Computed values

* hexagonal MoC (molybdenum carbide) [P6̄m2], La diffusion by exchange with a vacancy, on Mo's site, paired with a vacancy of Mo, rich limits set by the pure elements or spontaneous vacancies, ignoring other compounds: RPBE on r²SCAN geometries (remark: the same calculation in r2SCAN missed its lab check; diffusion in real samples may be far faster) diffusion activation energy at the equilibrium vacancy concentration under Mo-rich conditions 7.10 eV, diffusion activation energy at the equilibrium vacancy concentration under C-rich conditions 6.73 eV
* W2C [P-31m], Y migration by the vacancy mechanism, on W's site, paired with a vacancy of W, rich limits set by the pure elements or spontaneous vacancies, ignoring other compounds: r²SCAN (remark: this method missed its lab check; diffusion in real samples may be far faster) diffusion activation energy at the equilibrium vacancy concentration under W-rich conditions 4.26 eV, diffusion activation energy at the equilibrium vacancy concentration under C-rich conditions 4.22 eV
* hexagonal NbN (niobium nitride) [P6̄m2], Bi diffusion by exchange with a vacancy, on N's site, paired with a vacancy of N, rich limits set by the pure elements or spontaneous vacancies, ignoring other compounds: optB86b-vdW on r²SCAN geometries (remark: the same calculation in r2SCAN missed its lab check; an upper bound; diffusion in real samples may be far faster) diffusion activation energy at the equilibrium vacancy concentration under Nb-rich conditions 5.25 eV, diffusion activation energy at the equilibrium vacancy concentration under N-rich conditions 7.92 eV
* Ag [Fm-3m], Rh migration by the vacancy mechanism, on Ag's site, paired with a vacancy of Ag: RPBE on r²SCAN geometries (remark: the same calculation in r2SCAN missed its lab check on differences between solutes) diffusion activation energy at the equilibrium vacancy concentration 1.84 eV, activation energy for diffusion with a frozen-in vacancy concentration 1.21 eV
* cubic RuSi (ruthenium silicide) [Pm3̄m], Nb diffusion by exchange with a vacancy, on Ru's site, paired with a vacancy of Ru, rich limits set by the pure elements or spontaneous vacancies, ignoring other compounds: optB86b-vdW on r²SCAN geometries (remark: the same calculation in r2SCAN missed its lab check; may not be converged with the cell's size; an upper bound; diffusion in real samples may be far faster) diffusion activation energy at the equilibrium vacancy concentration under Ru-rich conditions 4.54 eV, diffusion activation energy at the equilibrium vacancy concentration under Si-rich conditions 3.94 eV
* W [Im-3m], Sb migration by the vacancy mechanism, on W's site, paired with a vacancy of W: optB86b-vdW on r²SCAN geometries (remark: the same calculation in r2SCAN missed its lab check on differences between solutes) diffusion activation energy at the equilibrium vacancy concentration 4.66 eV, activation energy for diffusion with a frozen-in vacancy concentration 1.39 eV
* cubic RuAl intermetallic [Pm3̄m], Ti diffusion by exchange with a vacancy, starting from Ti on Ru's site and a vacancy of Ru, whose lowest pair has Ti moved to Al's site, rich limits set by the pure elements or spontaneous vacancies, ignoring other compounds: RPBE on r²SCAN geometries (remark: the same calculation in r2SCAN missed its lab check; an upper bound; diffusion in real samples may be far faster) diffusion activation energy at the equilibrium vacancy concentration under Ru-rich conditions 3.52 eV, diffusion activation energy at the equilibrium vacancy concentration under Al-rich conditions 2.25 eV
* cubic Ni₃Si (nickel silicide) [Pm3̄m], Rh diffusion by exchange with a vacancy, on Ni's site, paired with a vacancy of Ni, rich limits set by the pure elements or spontaneous vacancies, ignoring other compounds: RPBE on r²SCAN geometries (remark: the same calculation in r2SCAN missed its lab check; an upper bound; diffusion in real samples may be far faster) diffusion activation energy at the equilibrium vacancy concentration under Ni-rich conditions 2.38 eV, diffusion activation energy at the equilibrium vacancy concentration under Si-rich conditions 1.82 eV
* cubic Au [Fm3̄m], Ca diffusion by exchange with a vacancy, on Au's site, paired with a vacancy of Au: PBEsol on r²SCAN geometries (remark: the same calculation in r2SCAN missed its lab check on differences between solutes) diffusion activation energy at the equilibrium vacancy concentration 1.15 eV, activation energy for diffusion with a frozen-in vacancy concentration 0.49 eV
* orthorhombic Mo₂C (molybdenum carbide) [Pbcn], Au diffusion by exchange with a vacancy, on Mo's site, paired with a vacancy of Mo, axes a < c < b, rich limits set by the pure elements or spontaneous vacancies, ignoring other compounds: PBEsol on r²SCAN geometries (remark: the same calculation in r2SCAN missed its lab check; diffusion in real samples may be far faster) diffusion activation energy at the equilibrium vacancy concentration under Mo-rich conditions 5.40 eV, diffusion activation energy at the equilibrium vacancy concentration under C-rich conditions 5.10 eV
* Mo3Al [Pm-3n], Ca migration by the vacancy mechanism, on Mo's site, paired with a vacancy of Mo, rich limits set by the pure elements or spontaneous vacancies, ignoring other compounds: optB86b-vdW on r²SCAN geometries (remark: the same calculation in r2SCAN missed its lab check; an upper bound; diffusion in real samples may be far faster) diffusion activation energy at the equilibrium vacancy concentration under Mo-rich conditions 5.80 eV, diffusion activation energy at the equilibrium vacancy concentration under Al-rich conditions 5.50 eV
* hexagonal Ti₂AlN (titanium aluminum nitride) [P6₃/mmc], Fe diffusion by exchange with a vacancy, on Al's site, paired with a vacancy of Al: r²SCAN (remark: this method missed its lab check; diffusion in real samples may be far faster) equilibrium-vacancy diffusion activation energy with μ_Al set to bulk Al 4.12 eV
* cubic PtAl₂ intermetallic [Fm3̄m], Ti diffusion by exchange with a vacancy, on Al's site, paired with a vacancy of Al, rich limits set by the pure elements or spontaneous vacancies, ignoring other compounds: optB86b-vdW on r²SCAN geometries (remark: the same calculation in r2SCAN missed its lab check; diffusion in real samples may be far faster) diffusion activation energy at the equilibrium vacancy concentration under Pt-rich conditions 1.99 eV, diffusion activation energy at the equilibrium vacancy concentration under Al-rich conditions 3.31 eV
* cubic AuAl₂ intermetallic [Fm3̄m], vanadium diffusion by exchange with a vacancy, on Al's site, paired with a vacancy of Al, rich limits set by the pure elements or spontaneous vacancies, ignoring other compounds: PBEsol on r²SCAN geometries (remark: the same calculation in r2SCAN missed its lab check; diffusion in real samples may be far faster) diffusion activation energy at the equilibrium vacancy concentration under Au-rich conditions 2.18 eV, diffusion activation energy at the equilibrium vacancy concentration under Al-rich conditions 2.86 eV
* hexagonal WC (tungsten carbide) [P6̄m2], Au diffusion by exchange with a vacancy, on W's site, paired with a vacancy of W, rich limits set by the pure elements or spontaneous vacancies, ignoring other compounds: RPBE on r²SCAN geometries (remark: the same calculation in r2SCAN missed its lab check; diffusion in real samples may be far faster) diffusion activation energy at the equilibrium vacancy concentration under W-rich conditions 9.02 eV, diffusion activation energy at the equilibrium vacancy concentration under C-rich conditions 8.61 eV